Simulation summary

formula & space group & theory & bulk modulus [GPa] \\
\hline
Y2ZnAl3 & P6_3/mmc & DFT-PBEsol & 80 \\
Ir2Si & Fm-3m & DFT-PBEsol & 276 \\